Calculated properties

* SSeZn₂(1 0 0) slab (Pmn2₁, no. 31), 5.8-Å-thick slab: DFT (PBE) (remark: doubtful: it includes the strain energy of another functional's geometry) surface energy 0.39 J/m²
* Fe₄Ni(0 1 0) slab (Fmmm, no. 69), 7.8-Å-thick slab: EAM (force field) surface energy 1.61 J/m²
* 6H-ZnS (P63mc), (10-10) surface, 4.4 Å film: DFT (PBE) surface energy 0.73 J/m²
* FNZr(1 1 0) slab (F4̄3m, no. 216), 9.1-Å-thick slab: SevenNet-0+D3(BJ) (machine-learned potential) surface energy 1.09 J/m²
* NbO₆Sr₂Ti(1 0 0) slab (I4/m, no. 87), 8.5-Å-thick slab: SevenNet-l3i5 (machine-learned potential) surface energy 1.01 J/m²
* ZrTiO4 (Pmma), (100) surface, 5.8 Å film: RPBE (remark: doubtful: it includes the strain energy of another functional's geometry) surface energy 0.55 J/m²
* rock-salt SbSn(0 0 1) slab, 12.4-Å-thick slab: PET-OMat-S (machine-learned potential) surface energy 0.17 J/m²
* AlGaPSb(112̄0) slab (R3m, no. 160), 6.2-Å-thick slab: PET-OMat-S (machine-learned potential) surface energy 0.52 J/m²